Calculated properties

According to PBE+U, NaNiAlF6 [P321] has a largest on-site spin moment of 1.860 Bohr magnetons.